Q: What does r²SCAN molecular dynamics give for the recoil ejection of F from the surface of initially bare MgO(100), with O replaced by 2 F at 5.7 per nm² (10.26 eV F recoil perpendicular to and away from the surface, outermost site, 3 F–Mg surface bonds, cell area 1.41 nm², 0 K, one run) (remark: the fragment may still share charge with the slab where its flight was stopped)?
A: The potential energy change ΔV at 42.89 fs along the trajectory is 5.82 eV and the potential energy change ΔV at 51.71 fs along the trajectory is 6.39 eV.

Q: What does r²SCAN molecular dynamics give for the recoil ejection of GeCl from the surface of Cl/Ge(100)-(2×1) (two Cl per dimer, one on each atom) (whole-group kick to GeCl, θ = 25° from the outward normal, φ random over open azimuths, E_recoil = 6.356 eV, 3 Ge-Ge bonds to the surface, Ge 2.03 Å below the top atom, A = 1.28 nm², T = 0 K, one run)?
A: The potential energy change ΔV at 18.79 fs along the trajectory is 1.00 eV, the potential energy change ΔV at 36.4 fs along the trajectory is 2.45 eV, the potential energy change ΔV at 61.09 fs along the trajectory is 3.39 eV, the potential energy change ΔV at 91.37 fs along the trajectory is 3.65 eV, the potential energy change ΔV at 122.53 fs along the trajectory is 3.90 eV and the potential energy change ΔV at 158.26 fs along the trajectory is 4.09 eV.